First-principles data

low-density a-InGaZnO4 model with ρ = 4.75 g·cm⁻³, O atom (bonded to 1 In and 2 Ga; 3.98 Å from the defect) at an O vacancy holding two H (charge +2; as one H on metal and a hydroxyl; the missing O was bonded to 2 In and 1 Ga; nearest metals Ga at 1.7 Å, In at 2.0 Å, In at 2.4 Å, Ga at 3.3 Å and Zn at 3.8 Å) by r2SCAN (remark: such values missed their lab check; a learned potential made the glass) → ¹⁷O C_Q 5.10 MHz, asymmetry ηQ of the quadrupole coupling tensor 0.80